Sr3AlO (space group Pm-3m) was studied in PBEsol (remark: without LO-TO splitting), where its highest optical phonon frequency at Γ equals 230 cm^-1.
Zr3TaC2N2 (space group R-3m) (+3% biaxial strain in the (0001) plane) was studied in r2SCAN, where its unit-cell parameter a equals 3.339 Å, its unit-cell edge length c equals 31.14 Å, its ρ_calc equals 8.397 g/cc, its mean nearest-neighbor separation equals 2.305 Å, its shortest center-to-vertex distance in the C coordination polyhedron equals 2.289 Å and its largest C–ligand distance in the first coordination shell equals 2.321 Å.
HfTi2 (space group P-6m2) was studied in vdW-DF3-opt1, where its V/N equals 18.1 Å3/atom.
Rb2ThAu2Te4 (space group C2/m) was studied in PBEsol, where its mean nearest-neighbor separation equals 2.968 Å and its length of lattice vector b equals 4.570 Å.
Within AM05, HfAgCu (space group I4mm) is found to have a V/N of 16.2 Å3/atom.
Within r2SCAN+D3(BJ)-ATM, SrBi2ZrO6 (space group R3) (remark: without LO-TO splitting) is found to have a highest optical phonon frequency at Γ of 622 cm^-1.
Within rSCAN, VAl (space group Pmma) is found to have an electronic DOS in a window of about ±0.2 eV centered on the Fermi energy of 0.831 states/eV per atom and a mean carrier speed at the Fermi energy of 2.469 10⁵ m/s.
Within r2SCAN, MgCaO2 (space group R-3m) is found to have a ρ_calc of 3.484 g/cc, a mean nearest-neighbor separation of 2.222 Å, a unit-cell parameter a of 3.187 Å, a unit-cell edge length c of 15.67 Å and an average distance from the Ca site to its 6 nearest neighbors of 2.332 Å.
LaGeN2F (space group Cmcm) (-2.4% uniaxial strain along [100]) was studied in GW (G0W0 from r2SCAN), where its calculated direct band gap equals 2.871 eV.
Within PET-MAD-S 1.6 (machine-learned potential), VAu3Cu2 (space group P4/mmm) (remark: not the ground state) is found to have an elastic stiffness c44 of 69.09 GPa, a Voigt-Reuss-Hill Poisson ratio ν_VRH of 0.357, a longitudinal wave speed c_L in a polycrystal of 3.845 km s⁻¹, a polycrystalline shear wave velocity of 1.811 km s⁻¹ and an elastic Debye temperature θ_D of 247.2 K.
Within PBEsol, CuAgSb (space group P4/nmm) (remark: without LO-TO splitting) is found to have a highest optical phonon frequency at Γ of 181 cm^-1.
Within LDA, Mg3Zn3SeTe5 (space group P3m1) (remark: doubtful: it includes the strain energy of another functional's geometry) is found to have a ΔH_f of -0.61 eV atom⁻¹.
BaCu2O2 (space group I41/amd) was studied in PBEsol, where its frequency of the lowest Γ-point optical mode (negative values denote imaginary frequencies) equals 46.03 cm^-1, its lattice thermal conductivity (κ_xx + κ_yy + κ_zz)/3 at 300 K equals 2.485 W/(m K), its lattice thermal conductivity perpendicular to the c axis at 300 K equals 2.693 W/(m K), its κ_ph ∥ c at 300 K equals 2.069 W/(m K) and its mean κ_lat of the monoisotopic crystal at T = 300 K equals 2.495 W/(m K).
Sc2LaNi (space group P4mm) was studied in r2SCAN, where its electronic DOS in a window of about ±0.2 eV centered on the Fermi energy equals 1.394 states/eV per atom, its mean carrier speed at the Fermi energy equals 2.237 10⁵ m/s, its orientationally averaged unscreened plasma frequency equals 3.034 eV, its in-plane Drude plasma frequency equals 3.340 eV, its c-axis Drude plasma frequency equals 2.306 eV and its ρ_0λ averaged over transport directions equals 14.98 10⁻¹⁶ Ω m².
Within LDA, SrGeF6 (strontium hexafluorogermanate) (space group Fm-3m) is found to have a conduction-band effective mass of 0.62 m0.
PdPtAu2Cu2In2 (space group C222) was studied in r2SCAN, where its electronic DOS in a window of about ±0.4 eV centered on the Fermi energy equals 0.327 states/eV per atom, its G_H equals 29.41 GPa, its Hill-averaged Young's modulus equals 82.92 GPa, its highest Γ-point phonon frequency of the simulation cell equals 188.9 cm^-1, its formation energy referenced to the I-4m2 phases of PtAuCuIn and PdAuCuIn equals 1.709 meV atom⁻¹ and its Voigt-Reuss-Hill Poisson ratio ν_VRH equals 0.410.
CoAuNi (space group I4mm) was studied in PBEsol, where its calculated band gap equals 0.00 eV.
Within HSE06, Ba4Pt2ZnCuSb4 (space group Imm2) is found to have a calculated band gap of 0.00 eV.
InGaPAs (space group P3m1) (+1.6% biaxial strain in the (10-10) plane) was studied in PBEsol, where its frequency of the lowest Γ-point optical mode (negative values denote imaginary frequencies) equals 33.47 cm^-1.
Cu2InBSe4 (space group I-4) was studied in r2SCAN, where its G_H equals 32.49 GPa, its Hill-averaged Young's modulus equals 85.22 GPa, its highest Γ-point phonon frequency of the simulation cell equals 520.9 cm^-1, its formation energy referenced to the I-42d phases of CuInSe2 and CuBSe2 equals 27.13 meV atom⁻¹, its Voigt-Reuss-Hill Poisson ratio ν_VRH equals 0.311 and its longitudinal wave speed c_L in a polycrystal equals 4.551 km s⁻¹.
Within HSEsol, MgAg2SiSe2S2 (space group Pc) is found to have a calculated band gap of 2.30 eV.
Within HSE06, SrMg2Sn2 (space group I4/mmm) (+2.4% uniaxial strain along [110]) (remark: without LO-TO splitting) is found to have a highest optical phonon frequency at Γ of 250 cm^-1.
CaCu4P2 (space group R-3m) (-0.5% biaxial strain in the (0001) plane) was studied in PET-OMAD-S (machine-learned potential), where its E_strained − E_unstrained equals 0.579 meV atom⁻¹ and its mean biaxial stress (tension positive) equals -1.300 GPa.
Within PBEsol, CuPbAsO4 (space group P-1) is found to have a V/N of 15.1 Å3/atom.
Within r2SCAN, BaTa2As2O11 (space group R-3m) (+1.2% biaxial strain in the (11-20) plane) (remark: without LO-TO splitting) is found to have a highest optical phonon frequency at Γ of 1057 cm^-1.
Within PBEsol, NiCuAl2 (space group P4/mmm) is found to have an elastic stiffness c13 of 135.2 GPa, an elastic stiffness c33 of 191.2 GPa, an elastic stiffness c44 of 119.3 GPa, a Voigt-Reuss-Hill Poisson ratio ν_VRH of 0.309, a longitudinal wave speed c_L in a polycrystal of 6.387 km s⁻¹ and a polycrystalline shear wave velocity of 3.357 km s⁻¹.
As measured, Ca2Ta2O7 (monoclinic weberite polytype) has a static permittivity of 22.6 (ceramic, microwave frequency, corrected for porosity). Within r2SCAN+D3(BJ), Ca2Ta2O7 (calcium pyrotantalate) (space group C2/m) is found to have a low-frequency dielectric constant of 9.2.
Ag2InGaSeTe3 (space group P1) (at 6 GPa) was studied in LDA (remark: doubtful: this method may have relaxed the cell to another structure than the given one), where its V/N equals 24.9 Å3/atom.
Within r2SCAN, ordered Ga0.2Al0.8N (space group I4/m) (at 16 GPa) (remark: doubtful: two programs disagree under PBEsol) is found to have a lattice thermal conductivity (κ_xx + κ_yy + κ_zz)/3 at 300 K of 50.07 W/(m K), a κ_ph ∥ c at 300 K of 50.25 W/(m K) and a mean κ_lat of the monoisotopic crystal at T = 300 K of 50.63 W/(m K).
BeCd3Se4 (space group I-42m) was studied in GW (G0W0 from HSE06), where its calculated band gap equals 2.39 eV.
Within PBEsol+D3, Cs2SrCl4 (space group I4/mmm) is found to have an elastic stiffness c13 of 9.41 GPa, an elastic stiffness c33 of 40.27 GPa, an elastic stiffness c44 of 4.73 GPa, a Voigt-Reuss-Hill Poisson ratio ν_VRH of 0.314, a longitudinal wave speed c_L in a polycrystal of 3.281 km s⁻¹ and a polycrystalline shear wave velocity of 1.708 km s⁻¹.
Ta4Mo (space group I4/m) was studied in r2SCAN, where its phonon-limited basal-plane resistivity at 300 K equals 24.42 micro-ohm cm, its ρ_ph(300 K) along c equals 14.61 micro-ohm cm, its EPC constant λ equals 0.697 and its conduction-electron mean free path at 300 K equals 3.947 nm.